At the HSE06+D3(BJ) level, In₂Ga₃AlAs₆ [Cm, no. 8] shows a theoretical widest gap near the Fermi level of 1.166 eV and a theoretical gap between filled and empty levels of 1.166 eV.